Computed values

r²SCAN run on tetragonal IrRuBaGe2 (I-4m2) finished: single-crystal elastic constant C11 = 183 GPa, single-crystal elastic constant C12 = 67.5 GPa, single-crystal elastic constant C13 = 44.7 GPa, single-crystal elastic constant C33 = 73.7 GPa, single-crystal elastic constant C44 = 55.4 GPa, single-crystal elastic constant C66 = 78.8 GPa
r²SCAN run on rhombohedral Al4Ir2CoLa (R-3m) finished: electronic density of states at the Fermi level N(E_F) = 0.36 per eV per atom
r²SCAN run on monoclinic GdRbP4O12 (P21/c) finished: formation enthalpy = -2.7 eV/atom
r2SCAN+rVV10 run on RbPbRhCl6 (P312) finished: rubidium electric field gradient (V_zz) = -1.78 ×10²¹ V/m², electric field gradient asymmetry η at the rubidium nucleus = 0.00, abs(C_Q) for Rb = 5.76 MHz, maximum rubidium nuclear quadrupole resonance (NQR) frequency = 2.88 MHz, lead electric field gradient (V_zz) = 14.1 ×10²¹ V/m², electric field gradient asymmetry η at the lead nucleus = 0.00
r²SCAN run on tetragonal CuYBC (P4/nmm) finished: CIE L* = 69, CIE 1976 a* coordinate = 6, CIELAB yellow-blue coordinate b* = -1, C* value in CIELAB color space = 6
r2SCAN+U run on triclinic Mn3Li5O8 (P1) finished: electron DOS effective mass = 4.8 m0, effective conduction band density of states (300 K) = 2.6e+20 per cm³, energy offset of the next same-spin conduction band = 0.14 eV, valence-band hole effective mass = 2.6 m0, valence-band density-of-states effective mass = 3.7 m0, effective valence band density of states (300 K) = 1.8e+20 per cm³
r²SCAN run on ScCuAu4 (P4/mmm) finished: avg. Bader charge (Sc) = 1.70 e, avg. Bader charge (Cu) = 0.41 e, avg. Bader charge (Au) = -0.53 e
r²SCAN run on hexagonal Pt2Mg4GeSi (P-6m2) finished: absorption cross section per unit volume of a small sphere in water from 400 to 700 nm = 14 μm²/μm³, absorption cross section per unit volume of a small sphere in water from 700 to 1350 nm = 4.9 μm²/μm³
r2SCAN+U run on Sr2NiSbO6 (I4/m) finished: V/N = 12 Å^3/atom
r²SCAN run on hexagonal InHf2N (P63/mmc) finished: hafnium electric field gradient (V_zz) = 8.85 ×10²¹ V/m², electric field gradient asymmetry η at the hafnium nucleus = 0.00, abs(C_Q) for Hf = 721 MHz, maximum hafnium nuclear quadrupole resonance (NQR) frequency = 155 MHz, indium electric field gradient (V_zz) = -21.8 ×10²¹ V/m², electric field gradient asymmetry η at the indium nucleus = 0.00
r2SCAN shifted to the HSE06 gap run on rhombohedral CeNF (R-3m) finished: calculated onset energy in excess of the band gap E_g = 0.14 eV, threshold energy for direct absorption of 10 per micrometer = 2.31 eV, α_dir(589 nm) = 0.00 per μm, limiting efficiency of a 0.5-micrometre-thick solar cell based on the direct absorption spectrum = 17.2 %
r²SCAN run on Ca2Pt5P2 (P4/mmm) finished: ε_1 at 633 nm = -7.6, absorptive part ε_2 of the complex permittivity for 633 nm light = 30
r²SCAN run on K2AmF6 (Immm) finished: m_h* along b = 43 m0
r²SCAN run on monoclinic Rh2Ni2Zr2HfAs4 (Pm) finished: per-atom electron population of the occupied Hf(5d) states = 3.0, normalized first moment of the occupied Hf 5d projected density of states about E_F = -3.00 eV, per-atom electron population of the occupied Zr(4d) states = 3.1, normalized first moment of the occupied Zr 4d projected density of states about E_F = -2.74 eV, per-atom electron population of the occupied Ni(3d) states = 8.9, normalized first moment of the occupied Ni 3d projected density of states about E_F = -2.16 eV
r2SCAN+U+rVV10 run on monoclinic VMn5O12 (C2/m) finished: nearest-neighbour Mn–O distance = 1.88 Å, nearest-neighbour V–O distance = 1.88 Å
r²SCAN run on orthorhombic CdBe2Zr2 (Cmmm) finished: worst-axis resistivity scaling figure of merit ρ_0 × λ = 49.4 ×10⁻¹⁶ Ω m²
r²SCAN run on hexagonal Al3Au3Mn2 (P63/mcm) finished: Mn 3d partial density of states at the Fermi level per eV per Mn atom = 0.29, Au 5d partial density of states at the Fermi level per eV per Au atom = 0.051, Al 3p partial density of states at the Fermi level per eV per Al atom = 0.29
r2SCAN+rVV10 run on monoclinic Tl6Hg3SeS2 (C2/m) finished: reflectance (λ = 450 nm) = 52 %, reflectance (λ = 550 nm) = 43 %, reflectance (λ = 633 nm) = 41 %, reflectance (λ = 650 nm) = 40 %
r²SCAN run on orthorhombic AgPd5Mg2 (Pbam) finished: magnesium electric field gradient (V_zz) = -0.21 ×10²¹ V/m², electric field gradient asymmetry η at the magnesium nucleus = 0.27, abs(C_Q) for Mg = 1.03 MHz, maximum magnesium nuclear quadrupole resonance (NQR) frequency = 0.305 MHz, silver electric field gradient (V_zz) = -5.84 ×10²¹ V/m², electric field gradient asymmetry η at the silver nucleus = 0.03
r²SCAN run on tetragonal Pt4PdMg5 (P4/mmm) finished: nearest-neighbour Mg–Pt distance = 2.72 Å, nearest-neighbour Mg–Pd distance = 2.74 Å
r²SCAN run on orthorhombic Al2Pt5Si (Pbam) finished: Pt 5d partial density of states at the Fermi level per eV per Pt atom = 0.32, Al 3p partial density of states at the Fermi level per eV per Al atom = 0.30, Si 3p partial density of states at the Fermi level per eV per Si atom = 0.18
r²SCAN run on orthorhombic Sc2PbS4 (Pnma) finished: valence-band separation E_v1 − E_v2 = 0.00 eV
r²SCAN run on tetragonal RhNiMgSc (P4mm) finished: CIE L* = 77, CIE 1976 a* coordinate = 4, CIELAB yellow-blue coordinate b* = 14, C* value in CIELAB color space = 15
r²SCAN run on Ba3CdIrO6 (R-3c) finished: avg. Bader charge (Ba) = 1.54 e, avg. Bader charge (Cd) = 1.16 e, avg. Bader charge (Ir) = 1.63 e, avg. Bader charge (O) = -1.24 e